Computed values

Q: What does HISS give for the molecular H<sub>2</sub> interstitial defect in amorphous InZnO (In/Zn = 1/3) (averaged over sites bordering voids, Fermi level at the bottom of the conduction band, H<sub>2</sub> gas as reference) (remark: a learned potential made the glass; not checked against measurements)?
A: The E<sub>f</sub>(intact H<sub>2</sub>, q = 0) is 0.37 eV.

Q: What does HISS give for a single H trapped at an O vacancy in amorphous In–Zn–O with an In:Zn cation ratio of 1:5 (site mean, E<sub>F</sub> set to the CBM, μ values = ½E(O<sub>2</sub>) and ½E(H<sub>2</sub>)) (remark: a learned potential made the glass; not checked against measurements; some of its traps are shallow in r2SCAN, and may ionise in a larger cell)?
A: The E^f (q = -1) is 4.53 eV.

Task: estimate the r2SCAN+rVV10//rev-vdW-DF2 result for CH<sub>2</sub>CH(CH<sub>2</sub>)O on Mo(110) (remark: the same calculation in rev-vdW-DF2 missed its lab check).
Answer: formation energy E<sub>f</sub> with respect to gaseous CH<sub>4</sub>, H<sub>2</sub>O and H<sub>2</sub> 1.30 eV

Task: estimate the r2SCAN+rVV10//rev-vdW-DF2 result for CHC(C)C on Ni(111) (remark: the same calculation in rev-vdW-DF2 missed its lab check).
Answer: ΔE<sub>f</sub> [CH<sub>4</sub>(g)/H<sub>2</sub>(g) reference] 7.60 eV

Task: estimate the optB88-vdW//rev-vdW-DF2 result for CH<sub>3</sub>NH on Ru(10-15) (remark: the same calculation in rev-vdW-DF2 missed its lab check).
Answer: formation energy E<sub>f</sub> with respect to gaseous CH<sub>4</sub>, NH<sub>3</sub> and H<sub>2</sub> -0.45 eV

Task: estimate the RPBE//rev-vdW-DF2 result for SiClN(CH<sub>3</sub>)<sub>2</sub> adsorbed on Si-terminated PtSi(011) (axes b < a < c) (remark: the same calculation in rev-vdW-DF2 missed its lab check).
Answer: formation energy w.r.t. CH<sub>4</sub>(g), NH<sub>3</sub>(g), SiH<sub>4</sub>(g), HCl(g) and H<sub>2</sub>(g) 0.85 eV

Q: What does HSE06 give for oxygen interstitial (O_i) in a-InGaZnO<sub>4</sub> quenched at a rate of 3 K/ps (at a site where it rests at charge 0 as a peroxide ion, with O bonded to Zn at 2.08 Å, Ga at 2.20 Å, Zn at 2.21 Å, and O bonded to Ga at 1.93 Å, In at 2.20 Å, Fermi level at the conduction band minimum, against ½O2) (remark: a learned potential made the glass; not checked against measurements, and a related check on crystals missed; a single hole may be bound too weakly; one site in one model)?
A: The E^f (q = -1) is 0.01 eV.

Task: estimate the RPBE//rev-vdW-DF2 result for single-atom B adsorbate on the Ir(111) facet (remark: the same calculation in rev-vdW-DF2 missed its lab check).
Answer: ΔE<sub>f</sub> [BH<sub>3</sub>(g)/H<sub>2</sub>(g) reference] -1.16 eV

Task: estimate the HSE06 (relaxed in HSE06) result for the molecular H<sub>2</sub> interstitial defect in amorphous InGaO (In/Ga = 1/1) (averaged over sites bordering voids, Fermi level at the bottom of the conduction band, H<sub>2</sub> gas as reference) (remark: a learned potential made the glass; not checked against measurements).
Answer: E<sub>f</sub>(intact H<sub>2</sub>, q = 0) 0.30 eV

Task: estimate the rev-vdW-DF2 result for Ti(N(CH3)2)2 adsorbed on Si/Ti-terminated Ti5Si3(0001) (remark: this method missed its lab check; the program warned about an electronic state).
Answer: ΔE<sub>form</sub> (ref. Ti(s), CH<sub>4</sub>(g), NH<sub>3</sub>(g), H<sub>2</sub>(g)) 0.47 eV

Task: estimate the HSE06 result for interstitial H near the interface of amorphous Al2O3 on β-Ga2O3(-201) (5.3 Å into the amorphous Al2O3 from interface 1, bonded to 1 O at charge +1, bonded to 2 Al at charge -1, Fermi level at the VBM of β-Ga2O3, against H2 molecules) (remark: one site in one model; not checked against measurements).
Answer: defect formation energy E<sub>f</sub> for q = +1 -4.05 eV, defect formation energy E<sub>f</sub> for q = 0 2.58 eV and defect formation energy E<sub>f</sub> for q = -1 5.03 eV

Q: What does rev-vdW-DF2 give for CH<sub>3</sub>CH<sub>2</sub>CH adsorbate on RuAl(100), Al-terminated (remark: this method missed its lab check)?
A: The ΔE<sub>f</sub> [CH<sub>4</sub>(g)/H<sub>2</sub>(g) reference] is 2.30 eV.